Formula & Space group & System & Functional & Calculated band gap Eg [eV] \\
\hline
ScPb₂TaO₆ & P4/mbm & uniaxial strain ε = -3% along [100] & sX-LDA & 2.37 \\
C₁₀H₁₀Cl₂HgN₆O₂ & P1̄ & - & SCAN+rVV10 & 2.62 \\
CoNiAl & I4mm & - & LDA (VWN) & 0.00 \\
In₃BN₃Sb & P3m1 & - & DFT (LDA) & 0.00 \\
Cd₃MgZn₂Se₅Te & Cm & under +0.75% shear between [100] and [010] & DFT (LDA) & 0.67 \\
MoCoPt₂ & Pmm2 & ++−− spin pattern & DFT-HSE06 & 0.00 \\
Cs3AuGe4 & Pmmn & - & DFT-r2SCAN & 1.09 \\
ordered Ga₀.₂Al₀.₈N & I4/m & uniaxial strain ∥ [100]: -4.5%, transverse dimensions constant & DFT-HSE06 & 4.99 \\